Calculated properties

c-silicon, silicon vacancy adjacent to a fluorine interstitial defect, charge 0, spin 1/2, about Cs symmetry, nucleus: Si with 4 Si at 2.35 to 2.36 Å, 3.74 Å from the atom with the most spin, mean of 2 alike; r2SCAN on HSE06 geometries (remark: the isotropic part lacks core polarization); isotropic ²⁹Si hyperfine coupling a: -33.8 MHz; axial ²⁹Si hyperfine coupling b (A∥ = a + 2b): -3.79 MHz
4H-SiC [P63mc], P on C's site next to a vacancy of C, 4H polytype, charge +2, spin 1/2, on the quasi-cubic site of C and the quasi-cubic site of C, about C1 symmetry, nucleus: Si with 3 C at 1.83 to 1.87 Å, with the most spin; r2SCAN on HSE06 geometries (remark: the isotropic part lacks core polarization); isotropic ²⁹Si hyperfine coupling a: -131 MHz; axial ²⁹Si hyperfine coupling b (A∥ = a + 2b): -23.2 MHz